{"compound": "LiZr2N3", "space_group": "P-3m1", "method": "hybrid DFT (HSE06)", "calculated min. direct gap [eV]": 3.48, "calculated density [g/cm3]": 5.45, "energy relative to competing phases [meV per atom]": 48}
{"compound": "cubic GeSe", "method": "G0W0@HSE06 with spin-orbit coupling", "E_inv (G0W0, negative for inverted bands) [eV]": 0.11, "G₀W₀ margin of the topological class [eV]": 0.11, "persistent inversion energy in the single-shot GW approximation [eV]": 0.11}
{"compound": "Li2BeF4", "space_group": "R-3", "method": "r2SCAN+rVV10", "magnetic moment per atom [Bohr magnetons per atom]": 0.0}
{"compound": "rhombohedral perovskite LaCuO3", "method": "hybrid DFT (HSE06)", "calculated min. direct gap [eV]": 2.34, "calculated density [g/cm3]": 7.27, "energy relative to competing phases [meV per atom]": 72}
{"compound": "Ti2Nb7WSe14S2", "space_group": "P-6m2", "method": "r2SCAN+rVV10", "shear modulus [GPa]": 55, "modulus of elasticity [GPa]": 133}
{"compound": "Ca3Ti2VN6", "space_group": "P-3m1", "method": "DFT (r2SCAN)", "bulk modulus K [GPa]": 194}
{"compound": "LuRu", "space_group": "Pm-3m", "system": "(110) surface", "method": "DFT (r2SCAN)", "γ_surf [J m⁻²]": 1.9}
{"compound": "BiSbSe3", "space_group": "P2_1/m", "method": "r2SCAN+rVV10", "calculated Eg (freestanding monolayer) [eV]": 1.09}
{"compound": "NiPd2F6", "space_group": "P21/c", "method": "r2SCAN+U", "calculated density [g/cm3]": 6.05, "energy relative to competing phases [meV per atom]": 25}
{"compound": "NiZrSe5", "space_group": "Pmn2_1", "method": "HSE06+D3", "remark": "the magnetic order is undecided", "magnetic moment per atom [Bohr magnetons per atom]": 0.0}
{"compound": "YRhW3O12", "space_group": "R-3", "method": "DFT (r2SCAN)", "calculated density [g/cm3]": 4.69, "energy relative to competing phases [meV per atom]": 48, "E_coh [eV/atom]": 6.31}
{"compound": "Cs4BiB3N6", "space_group": "Im-3m", "method": "DFT (r2SCAN)", "remark": "the magnetic order is undecided", "magnetic moment per atom [Bohr magnetons per atom]": 0.1}
{"compound": "CeSiC2", "space_group": "I-42d", "method": "hybrid DFT (HSE06)", "magnetic moment per atom [Bohr magnetons per atom]": 0.0}
{"compound": "CuAuGa2Al2", "space_group": "P4mm", "method": "DFT (r2SCAN)", "calculated density [g/cm3]": 7.39, "energy relative to competing phases [meV per atom]": 27, "E_coh [eV/atom]": 3.62, "DOS at EF [per eV per atom]": 0.26}
{"compound": "YWSbO7", "space_group": "P-1", "method": "r2SCAN+rVV10", "calculated band gap [eV]": 3.3}
{"compound": "Sr3MnTc2O9", "space_group": "C2/c", "method": "r2SCAN+U", "heat of formation [eV/atom]": -2.5}
{"compound": "Ag6Au2Te3S", "space_group": "C2", "method": "r2SCAN+rVV10", "calculated density [g/cm3]": 9.10, "energy relative to competing phases [meV per atom]": 12, "E_coh [eV/atom]": 3.18}
{"compound": "Fe3O4", "space_group": "Imma", "method": "r2SCAN+U", "stabilisation energy of the lowest-energy order found (collinear or non-collinear) with respect to the candidate's own magnetic order [meV per magnetic atom]": 0.0, "non-collinear energy gain ΔE at fixed cell and atomic positions [meV per magnetic atom]": 0.0, "energy gain of noncollinear order over the lowest collinear state [meV per magnetic atom]": 0.0, "noncoplanar energy gain ΔE vs. the lowest collinear or coplanar spin arrangement [meV per magnetic atom]": 0.0, "magnetisation μ₀M with spins free to rotate [T]": 0.62, "net magnetic moment per magnetic atom with unconstrained spin directions [Bohr magnetons]": 1.33}
{"compound": "W3Co2Al", "space_group": "P2/c", "method": "DFT (r2SCAN)", "heat of formation [eV/atom]": -0.1}
{"compound": "NiCoMnMo4B7N7SeS7Cl6", "space_group": "P-3", "method": "r2SCAN+rVV10", "bulk modulus K [GPa]": 62}
{"compound": "Cu8NiTa10F60", "space_group": "I4/m", "method": "r2SCAN+U", "mean atomic volume [Å³ per atom]": 24}
{"compound": "MnIr3", "space_group": "Pm-3m", "method": "DFT (r2SCAN)", "mean atomic volume [Å³ per atom]": 14}
{"compound": "AlGe3MoN5", "space_group": "P1", "method": "DFT (r2SCAN)", "heat of formation [eV/atom]": -0.5}
{"compound": "Li2Ti3Bi2Te2", "space_group": "P-3m1", "method": "DFT (r2SCAN)", "bulk modulus K [GPa]": 51}
{"compound": "NiAs-type CrSe", "space_group": "P63/mmc", "method": "PBEsol+DMFT at 600 K with a fixed double counting, paramagnetic", "calculated paramagnetic-phase band gap from dynamical mean-field theory [eV]": 0.0, "largest instantaneous local magnetic moment along one axis from DMFT [Bohr magnetons]": 4.12, "largest dynamically screened local magnetic moment along a single axis in the paramagnetic phase (DMFT) [Bohr magnetons]": 3.98}
{"compound": "LiBiO3", "space_group": "R-3", "method": "hybrid DFT (HSE06)", "calculated band gap [eV]": 2.7, "measured": "LiBiO3 (Pccn): optical gap = 1.8 eV (diffuse reflectance)"}
{"compound": "Ga2SnVO4", "space_group": "P-1", "method": "r2SCAN+U+rVV10", "magnetic moment per atom [Bohr magnetons per atom]": 0.0}
{"compound": "V3GaC", "space_group": "Cmcm", "method": "DFT (r2SCAN)", "shear modulus [GPa]": 93, "modulus of elasticity [GPa]": 241}
{"compound": "(110) elpasolite Cs2AgInCl6 surface", "method": "DFT (r2SCAN)", "γ_surf [J m⁻²]": 0.2}
{"compound": "Sr4O3", "space_group": "Pm-3m", "method": "DFT (r2SCAN)", "calculated density [g/cm3]": 4.61, "energy relative to competing phases [meV per atom]": 122, "E_coh [eV/atom]": 4.67, "DOS at EF [per eV per atom]": 0.11}
{"compound": "Ac2NiCrO6", "space_group": "C2/m", "method": "r2SCAN+U", "mean atomic volume [Å³ per atom]": 12}
{"compound": "Y3GeO7", "space_group": "C222_1", "method": "DFT (r2SCAN)", "shear modulus [GPa]": 85, "modulus of elasticity [GPa]": 218}